| formula | space group | case | theory | remark | result |
|---|---|---|---|---|---|
| Ca₂CdSbBi | Cmc2₁ | (100) slab, 7.0 Å film | HISS | - | theoretical E_g 0.6 eV |
| calcium dichloride (CaCl₂) | - | (101) film, about 14 Å thick, with Br for the outermost Cl | HSE06 | - | valence band maximum below the vacuum level 7.7 eV |
| Zn₃TiSc₂ | P4/mmm | (110) slab, 6.9 Å film | HSE06 | - | theoretical E_g 0.0 eV |
| ZnBe₃O₄ | I-42m | - | B3PW91 | - | theoretical maximum bandgap in the neighbourhood of the Fermi energy 6.589 eV; theoretical energy gap between occupied and unoccupied states 6.589 eV |
| AgMgBa | Pnma | (001) slab, 9.0 Å film | r2SCAN+SOC | doubtful | density of states within about 0.2 eV of the Fermi energy 0.760 states/eV per atom |
| TiSnPt2Se8 | Cm | sheet, 2 layers | mBEEF | - | theoretical E_g^dir 0.794 eV |
| Ni₆CoGe | Amm2 | far pair | r2SCAN | - | density of states within about 0.4 eV of the Fermi energy 0.984 states/eV per atom; degree of spin polarisation around E_F -62.90 %; net spin magnetisation per cell 10.47 μB; highest spin moment of any atom 2.118 μB; pair interaction energy (negative = attractive) 0.206 eV |
| Rh2AgSe4 | I41/amd | I substituting for Se, 1 in 16 | TM | doubtful: it includes the strain energy of another functional's geometry | ΔE_sub 0.1 eV |